Computed values

- rutile O2Ti (P4_2/mnm, #136), Cu at the Ti position (Cu_Ti), charge 0, spin 3/2, about C1 symmetry, nucleus: Ti with 6 O at 1.88 to 2.10 Å, 3.49 Å from the atom with the most spin: r2SCAN on HSE06 geometries (remark: not checked against measurements; a lower, rearranged state exists) e²qQ/h of ⁴⁷Ti -16.9 MHz
- monoclinic HfO2, Ti at an interstitial site (Ti_i), charge +3, spin 1/2, about C1 symmetry, nucleus: Ti with 6 O at 1.89 to 2.67 Å and 2 Hf at 2.57 to 2.69 Å, part of the defect and with the most spin: r2SCAN on HSE06 geometries (remark: not checked against measurements) e²qQ/h of ⁴⁷Ti 99.0 MHz
- beta-N4Si3 (P6_3/m, #176), Ti at an interstitial site (Ti_i), charge +1, spin 3/2, about S6 symmetry, nucleus: Ti with 6 N at 2.43 Å, part of the defect and with the most spin: r2SCAN on HSE06 geometries (remark: not checked against measurements) e²qQ/h of ⁴⁷Ti 19.7 MHz
- 4H-CSi, Ti at an interstitial site (Ti_i), 4H polytype, charge +1, spin 3/2, about C3v symmetry, nucleus: Ti with 6 C at 2.12 to 2.34 Å and 6 Si at 2.22 to 2.47 Å, part of the defect and with the most spin: DD-PBE0 on HSE06 geometries (remark: not checked against measurements) e²qQ/h of ⁴⁷Ti 9.57 MHz